According to DFT-r2SCAN, EuYIn2 (P4/mmm) has an average QTAIM atomic volume of Eu of 22.8 Å3, an average QTAIM atomic volume of Y of 18.7 Å3 and an average QTAIM atomic volume of In of 35.9 Å3.
At the DFT-r2SCAN level, ScPt2Ga2 (P21/m) shows an average QTAIM atomic volume of Sc of 10.9 Å3, an average QTAIM atomic volume of Pt of 23.7 Å3 and an average QTAIM atomic volume of Ga of 14.3 Å3.
At the DFT-r2SCAN level, Na2Rh3O6 (C2/m) shows an average QTAIM atomic volume of Na of 8.0 Å3, an average QTAIM atomic volume of Rh of 12.0 Å3 and an average QTAIM atomic volume of O of 12.7 Å3.
At the DFT-r2SCAN level, Y2Co2Zn (P4/mbm) shows an average QTAIM atomic volume of Y of 16.1 Å3, an average QTAIM atomic volume of Co of 20.1 Å3 and an average QTAIM atomic volume of Zn of 22.5 Å3.
At the DFT-r2SCAN level, YbTa2B6 (P6/mmm) shows an average QTAIM atomic volume of Yb of 12.9 Å3, an average QTAIM atomic volume of Ta of 11.4 Å3 and an average QTAIM atomic volume of B of 8.6 Å3.
At the r²SCAN+rVV10 level, K2Na3TlI6 (C2/m) shows an average QTAIM atomic volume of K of 22.3 Å3, an average QTAIM atomic volume of Na of 10.5 Å3, an average QTAIM atomic volume of Tl of 33.6 Å3 and an average QTAIM atomic volume of I of 56.7 Å3.
At the r²SCAN+rVV10 level, Ba4N2ICl (R-3m) shows an average QTAIM atomic volume of Ba of 27.8 Å3, an average QTAIM atomic volume of N of 21.9 Å3, an average QTAIM atomic volume of I of 45.5 Å3 and an average QTAIM atomic volume of Cl of 33.5 Å3.
According to DFT-r2SCAN, LaCuAg (C2/m) has an average QTAIM atomic volume of La of 23.3 Å3, an average QTAIM atomic volume of Cu of 18.6 Å3 and an average QTAIM atomic volume of Ag of 24.1 Å3.
According to r²SCAN+U, Sr6Mn5O15 (R32) has an average QTAIM atomic volume of Sr of 16.3 Å3, an average QTAIM atomic volume of Mn of 7.5 Å3 and an average QTAIM atomic volume of O of 13.3 Å3.
According to DFT-r2SCAN, FePS (Pmn21) has an average QTAIM atomic volume of Fe of 9.4 Å3, an average QTAIM atomic volume of P of 14.6 Å3 and an average QTAIM atomic volume of S of 16.2 Å3.
At the r²SCAN+rVV10 level, CsBiCl14 (P1) shows an average QTAIM atomic volume of Cs of 38.1 Å3, an average QTAIM atomic volume of Bi of 22.1 Å3 and an average QTAIM atomic volume of Cl of 29.5 Å3.
According to r²SCAN+rVV10, Cs2VTe3 (Cmcm) has an average QTAIM atomic volume of Cs of 40.7 Å3, an average QTAIM atomic volume of V of 12.6 Å3 and an average QTAIM atomic volume of Te of 50.1 Å3.
According to r²SCAN+U, NiSbO4 (I41md) has an average QTAIM atomic volume of Ni of 7.7 Å3, an average QTAIM atomic volume of Sb of 8.9 Å3 and an average QTAIM atomic volume of O of 11.8 Å3.
At the DFT-r2SCAN level, Cr2Ni13 (P-1) shows an average QTAIM atomic volume of Cr of 9.7 Å3 and an average QTAIM atomic volume of Ni of 11.0 Å3.
According to DFT-r2SCAN, MgRuSi (P4/nmm) has an average QTAIM atomic volume of Mg of 6.7 Å3, an average QTAIM atomic volume of Ru of 21.1 Å3 and an average QTAIM atomic volume of Si of 22.2 Å3.
According to DFT-r2SCAN, PrRu2Ge2 (I4/mmm) has an average QTAIM atomic volume of Pr of 20.0 Å3, an average QTAIM atomic volume of Ru of 19.0 Å3 and an average QTAIM atomic volume of Ge of 17.2 Å3.
According to DFT-r2SCAN, V12WGe3 (Pmmm) has an average QTAIM atomic volume of V of 11.6 Å3, an average QTAIM atomic volume of W of 21.3 Å3 and an average QTAIM atomic volume of Ge of 18.4 Å3.
At the r²SCAN+rVV10 level, C14H20Cl2N2Na2O7S2 (C2) shows an average QTAIM atomic volume of Na of 8.6 Å3, an average QTAIM atomic volume of C of 10.8 Å3, an average QTAIM atomic volume of O of 18.1 Å3, an average QTAIM atomic volume of N of 13.8 Å3, an average QTAIM atomic volume of H of 5.0 Å3 and an average QTAIM atomic volume of S of 5.6 Å3.
At the DFT-r2SCAN level, Ti8C3N2 (C2/m) shows an average QTAIM atomic volume of Ti of 11.6 Å3, an average QTAIM atomic volume of C of 13.3 Å3 and an average QTAIM atomic volume of N of 11.8 Å3.
According to DFT-r2SCAN, Cs3PaU2O9 (P-3m1) has an average QTAIM atomic volume of Cs of 27.6 Å3, an average QTAIM atomic volume of Pa of 15.8 Å3, an average QTAIM atomic volume of U of 15.5 Å3 and an average QTAIM atomic volume of O of 14.0 Å3.
At the r²SCAN+rVV10 level, La5As4Br (I4/m) shows an average QTAIM atomic volume of La of 23.5 Å3, an average QTAIM atomic volume of As of 35.7 Å3 and an average QTAIM atomic volume of Br of 31.6 Å3.
At the DFT-r2SCAN level, Ni2RuInB (P4/mmm) shows an average QTAIM atomic volume of Ni of 11.7 Å3, an average QTAIM atomic volume of Ru of 16.0 Å3, an average QTAIM atomic volume of In of 15.4 Å3 and an average QTAIM atomic volume of B of 7.0 Å3.
According to DFT-r2SCAN, LiCe(CN2)2 (P21/m) has an average QTAIM atomic volume of Li of 3.2 Å3, an average QTAIM atomic volume of Ce of 18.2 Å3, an average QTAIM atomic volume of C of 6.5 Å3 and an average QTAIM atomic volume of N of 16.4 Å3.
At the DFT-r2SCAN level, Nb3C2 (Fddd) shows an average QTAIM atomic volume of Nb of 14.3 Å3 and an average QTAIM atomic volume of C of 11.4 Å3.